| Formula | Space group | Functional | Result |
|---|---|---|---|
| RbBaYCl6 | P-31c | r2SCAN+rVV10 | electron effective mass for density of states calculations 6.3 m_e; effective DOS Nc (T = 300 K) 4e+20 cm^-3; energy offset of the second conduction band from the first 0.00 eV; effective mass of holes 5.0 m_e; effective hole mass for density of states calculations 7.0 m_e; effective density of states at the valence band edge at 300 K 4.7e+20 cm^-3 |
| CuSbOS | Pbcm | r2SCAN | electron effective mass for density of states calculations 0.82 m_e; effective DOS Nc (T = 300 K) 1.8e+19 cm^-3; energy offset of the second conduction band from the first 0.23 eV; effective mass of holes 2.7 m_e; effective hole mass for density of states calculations 4.0 m_e; effective density of states at the valence band edge at 300 K 2e+20 cm^-3 |
| RaFe2(P2O7)2 | P-1 | r2SCAN+U | electron effective mass for density of states calculations 20 m_e; effective DOS Nc (T = 300 K) 2.2e+21 cm^-3; ΔE to next CB (same spin) 0.05 eV; effective mass of holes 11 m_e; effective hole mass for density of states calculations 10 m_e; effective density of states at the valence band edge at 300 K 7.9e+20 cm^-3 |
| Rb2Y2PtO6 | C2/m | r2SCAN | electron effective mass for density of states calculations 11 m_e; effective DOS Nc (T = 300 K) 8.7e+20 cm^-3; energy offset of the second conduction band from the first 0.00 eV; effective mass of holes 6.6 m_e; effective hole mass for density of states calculations 9.9 m_e; effective density of states at the valence band edge at 300 K 7.8e+20 cm^-3 |
| KAgScCl6 | C2 | r2SCAN+rVV10 | electron effective mass for density of states calculations 10 m_e; effective DOS Nc (T = 300 K) 8.3e+20 cm^-3; ΔE to next CB (same spin) 3.04 eV; effective mass of holes 5.9 m_e; effective hole mass for density of states calculations 5.6 m_e; effective density of states at the valence band edge at 300 K 3.3e+20 cm^-3 |
| lead thiocyanate | C2/c | r2SCAN+rVV10 | electron effective mass for density of states calculations 1.9 m_e; effective DOS Nc (T = 300 K) 6.4e+19 cm^-3; energy offset of the second conduction band from the first 0.41 eV; effective mass of holes 0.75 m_e; effective hole mass for density of states calculations 1.8 m_e; effective density of states at the valence band edge at 300 K 6.1e+19 cm^-3 |
| V4O7F5 | P1 | r2SCAN+U | electron effective mass for density of states calculations 7.9 m_e; effective DOS Nc (T = 300 K) 5.6e+20 cm^-3; ΔE to next CB (same spin) 0.51 eV; effective mass of holes 49 m_e; effective hole mass for density of states calculations 20 m_e; effective density of states at the valence band edge at 300 K 2.3e+21 cm^-3 |
| C16H10AgClN4O6 | P-1 | r2SCAN+rVV10 | electron effective mass for density of states calculations 10 m_e; effective DOS Nc (T = 300 K) 8.4e+20 cm^-3; energy offset of the second conduction band from the first 0.06 eV; effective hole mass for density of states calculations 17 m_e; effective density of states at the valence band edge at 300 K 1.8e+21 cm^-3; splitting of the top two valence bands 0.24 eV |
| tricalcium tungstate | R-3 | r2SCAN | electron effective mass for density of states calculations 4.2 m_e; effective DOS Nc (T = 300 K) 2.2e+20 cm^-3; energy offset of the second conduction band from the first 0.13 eV; effective mass of holes 5.3 m_e; effective hole mass for density of states calculations 14 m_e; effective density of states at the valence band edge at 300 K 1.4e+21 cm^-3 |
| Ba4As2IBr | P2/m | r2SCAN+rVV10 | electron effective mass for density of states calculations 0.89 m_e; effective DOS Nc (T = 300 K) 2.1e+19 cm^-3; energy offset of the second conduction band from the first 0.01 eV; effective mass of holes 3.5 m_e; effective hole mass for density of states calculations 5.8 m_e; effective density of states at the valence band edge at 300 K 3.5e+20 cm^-3 |
| Rb2FeSnCl6 | Immm | r2SCAN+U+rVV10 | electron effective mass for density of states calculations 2.4 m_e; effective DOS Nc (T = 300 K) 9.6e+19 cm^-3; ΔE to next CB (same spin) 0.16 eV; effective mass of holes 0.99 m_e; effective hole mass for density of states calculations 1.8 m_e; effective density of states at the valence band edge at 300 K 6.3e+19 cm^-3 |
| Na3Sc2NpSe6 | C2/m | r2SCAN | electron effective mass for density of states calculations 1.3 m_e; effective DOS Nc (T = 300 K) 3.6e+19 cm^-3; ΔE to next CB (same spin) 0.01 eV; effective mass of holes 6.5 m_e; effective hole mass for density of states calculations 4.3 m_e; effective density of states at the valence band edge at 300 K 2.3e+20 cm^-3 |